{"formula": "RuNiSi4", "sg": "P4/mmm", "xc": "PET-OMat-S (machine-learned potential)", "remark": "without LO-TO splitting", "ω_max(Γ) [1/cm]": 372}
{"formula": "monoclinic Sc₂InN₃", "sg": "C2/m", "xc": "DFT (PBE)", "calculated largest gap near EF [eV]": 1.196, "calculated E_LUMO − E_HOMO [eV]": 1.196}
{"formula": "hexagonal ordered Mo₀.₅W₀.₅S₂", "sg": "P6̄m2", "case": "Cl replacing S (ClS) (next to 3 Mo), under -1% of biaxial strain in the (0001) plane, 1 in 16", "xc": "rev-vdW-DF2", "a-axis lattice constant [Å]": 3.119, "unit cell dimension c [Å]": 12.47, "doped-site bond distance d_avg, averaged over the 3 nearest neighbours [Å]": 2.515, "change in average atomic volume [%]": 0.183}
{"formula": "rhombohedral ordered Sc₀.₅Al₀.₅N", "sg": "R3̄m", "case": "(112̄0) surface, 6.1 Å film", "xc": "DFT (PBE)", "electron affinity [eV]": 2.8}
{"formula": "CaMgO4", "sg": "P21/c", "xc": "DFT (PBEsol)", "frequency of the lowest Γ-point optical mode (negative values denote imaginary frequencies) [1/cm]": 100.0, "mean electronic dielectric constant ε∞": 3.308, "static refractive index n(0) averaged over directions": 1.819}
{"formula": "rhombohedral GaBN₂", "sg": "R3m", "case": "(112̄0) surface, 8.6 Å film", "xc": "PET-OMat-S (machine-learned potential)", "specific surface energy [J/m²]": 0.7}
{"formula": "wurtzite InN", "case": "(112̄0) surface, 3.6 Å film", "xc": "B3LYP", "electron affinity [eV]": 4.0, "expt.": "InN (P63mc): electron affinity = 5.8 eV (approximate value)"}
{"formula": "orthorhombic YSc₂N₃", "sg": "Cmcm", "case": "(001) surface, 4.7 Å film", "xc": "B3LYP", "calculated lowest direct band-gap energy E_dir [eV]": 2.149}
{"formula": "hexagonal LaLuRh₆B₄", "sg": "P6/mmm", "case": "neutral missing Rh atom (VRh), 36-atom cell", "xc": "DFT (PBE)", "mean density of states in a window of roughly ±0.4 eV centred on EF [states/eV per atom]": 0.396}
{"formula": "ordered HfTe₀.₂₅S₁.₇₅", "case": "2D sheet", "xc": "revPBE", "electron affinity [eV]": 4.9}
{"formula": "rhombohedral ordered MgIn₀.₅Ga₁.₅O₄", "sg": "R3̄m", "xc": "DFT (PBE)", "density ρ [g cm⁻³]": 5.202, "avg. NN distance rNN [Å]": 2.025, "a-axis lattice constant [Å]": 6.045, "unit cell dimension c [Å]": 15.15, "average distance between Ga and its 6 nearest neighbours [Å]": 2.043, "average distance between In and its 6 nearest neighbours [Å]": 2.164}
{"formula": "tetragonal TiTaAl₆", "sg": "P4/mmm", "case": "neutral missing Al atom (VAl) (next to 8 Al and 4 Ti), 32-atom cell", "xc": "LAK", "mean density of states in a window of roughly ±0.4 eV centred on EF [states/eV per atom]": 0.378}
{"formula": "NbW3Se8", "sg": "Pmm2", "xc": "rVV10", "formation enthalpy [eV per atom]": -0.5}
{"formula": "tetragonal PbSnO₂", "sg": "P4/nmm", "case": "2D sheet, 3 layers", "xc": "rev-vdW-DF2", "remark": "doubtful", "VBM depth below vacuum [eV]": 3.7}
{"formula": "hexagonal Li₃N", "sg": "P6/mmm", "case": "Mn replacing Li (MnLi) (2-fold site), under +1% of biaxial strain in the (0001) plane, 1 in 24", "xc": "DFT (PBEsol)", "net spin magnetization integrated over the cell [Bohr magnetons]": 4, "largest atomic spin magnetic moment [Bohr magnetons]": 3.496}
{"formula": "CoNiGeSi", "sg": "Pmc21", "xc": "SevenNet-0 (machine-learned potential)", "remark": "without LO-TO splitting", "ω_max(Γ) [1/cm]": 341}